Simulation summary

## amorphous IGTO (Sn:Ga:In = 48:29:23)
r2SCAN results
remark: a learned potential made the glass
static dielectric constant: 14.9

## amorphous germanium-tellurium-selenium (36 at.% Ge, 37 at.% Te and 27 at.% Se)
r2SCAN results
remark: a learned potential made the glass
static dielectric constant: 17.5

## amorphous germanium-silicon-tellurium-selenium (22 at.% Ge, 8 at.% Si, 63 at.% Te and 7 at.% Se)
r2SCAN with HSE06's shift results
remark: a learned potential made the glass
refractive index at a wavelength of 1550 nm: 3.676

## amorphous Si50Al28Mg13Ti9 oxide
r2SCAN+rVV10 results
remark: a learned potential made the glass
volumetric mass density: 2.660 g/cm3
E: 84.3 GPa
average cation coordination number: 4.26
bond length (mean): 1.756 Å
ΔE_f: -3.04 eV per atom

## amorphous Si94Al6 oxynitride with 9% N
r2SCAN results
remark: a learned potential made the glass
formation energy E_f: -2.703 eV per atom

## amorphous Sn40Al33In27 oxide
r2SCAN results
remark: a learned potential made the glass
static dielectric constant: 13.4

## amorphous Si25.2Zr6.4Al3.4Mg2.6O44.9N17.4
r2SCAN with HSE06's shift results
remark: a learned potential made the glass
computed optical band gap (Tauc): 4.18 eV
refractive index at a wavelength of 633 nm: 1.800

## amorphous germanium-arsenic-tellurium-selenium (22 at.% Ge, 6 at.% As, 49 at.% Te and 23 at.% Se)
r2SCAN+rVV10 results
remark: a learned potential made the glass
volumetric mass density: 5.076 g/cm3
E: 19.0 GPa
average atomic coordination: 2.55
bond length (mean): 2.583 Å
ΔE_f: -0.0119 eV per atom

## amorphous germanium-arsenic-tellurium-selenium (24 at.% Ge, 10 at.% As, 58 at.% Te and 8 at.% Se)
r2SCAN with HSE06's shift results
remark: a learned potential made the glass; this method failed a lab check: Tauc gap, between like materials
computed optical band gap (Tauc): 0.584 eV

## amorphous Al91Zr9 oxynitride with 41% N
r2SCAN+rVV10 results
remark: a learned potential made the glass
volumetric mass density: 3.417 g/cm3
E: 191 GPa
average cation coordination number: 4.38
bond length (mean): 1.885 Å
ΔE_f: -2.44 eV per atom

## amorphous Si-Li-Zr-O (cation ratio Si:Li:Zr = 57:23:20)
r2SCAN results
remark: a learned potential made the glass
static dielectric constant: 7.40

## amorphous Y/Al-doped Ta2O5 (13 cation % Y and 7 cation % Al)
r2SCAN results
remark: a learned potential made the glass
static dielectric constant: 18.7

## amorphous germanium-arsenic-selenium-sulfur (15 at.% Ge, 11 at.% As, 55 at.% Se and 19 at.% S)
r2SCAN+rVV10 results
remark: a learned potential made the glass
volumetric mass density: 3.836 g/cm3
E: 13.1 GPa
average atomic coordination: 2.41
bond length (mean): 2.342 Å
ΔE_f: -0.0998 eV per atom

## amorphous Nb-Ti-Al-O (cation ratio Nb:Ti:Al = 45:31:24)
r2SCAN results
remark: a learned potential made the glass
static dielectric constant: 19.7

## amorphous As10Se90
r2SCAN results
remark: a learned potential made the glass
static dielectric constant: 8.78

## amorphous Si-Ti-Ge-K-O (cation ratio Si:Ti:Ge:K = 50:22:18:10)
r2SCAN results
remark: a learned potential made the glass
static dielectric constant: 6.34

## amorphous arsenic-tellurium-selenium (5 at.% As, 27 at.% Te and 68 at.% Se)
r2SCAN+rVV10 results
remark: a learned potential made the glass
volumetric mass density: 4.755 g/cm3
E: 14.6 GPa
average atomic coordination: 2.14
bond length (mean): 2.508 Å
ΔE_f: 0.0862 eV per atom

## amorphous SbTe3
r2SCAN with HSE06's shift results
remark: a learned potential made the glass
refractive index at a wavelength of 1550 nm: 5.225

## amorphous Al-doped SiO2 (24 cation % Al)
r2SCAN with HSE06's shift results
remark: a learned potential made the glass
computed optical band gap (Tauc): 6.70 eV
refractive index at a wavelength of 633 nm: 1.479

## amorphous (Ti0.67Ge0.33)O2
r2SCAN with HSE06's shift results
remark: a learned potential made the glass
computed optical band gap (Tauc): 4.23 eV
refractive index at a wavelength of 633 nm: 2.091

## amorphous Hf-Al-Mg-O (cation ratio Hf:Al:Mg = 71:22:7)
r2SCAN+rVV10 results
remark: a learned potential made the glass
volumetric mass density: 8.064 g/cm3
E: 153 GPa
average cation coordination number: 5.98
bond length (mean): 2.054 Å
ΔE_f: -3.59 eV per atom

## amorphous Sn-Si-Ga-O (cation ratio Sn:Si:Ga = 45:29:26)
r2SCAN+rVV10 results
remark: a learned potential made the glass
volumetric mass density: 4.828 g/cm3
E: 93.4 GPa
average cation coordination number: 4.88
bond length (mean): 1.916 Å
ΔE_f: -2.11 eV per atom

## amorphous Fe81B14Al5
r2SCAN results
remark: a learned potential made the glass
volumetric mass density: 7.177 g/cm3
average atomic coordination: 12.2
bond length (mean): 2.509 Å

## amorphous germanium-arsenic-selenium-sulfur (37 at.% Ge, 20 at.% As, 19 at.% Se and 24 at.% S)
r2SCAN results
remark: a learned potential made the glass
static dielectric constant: 13.6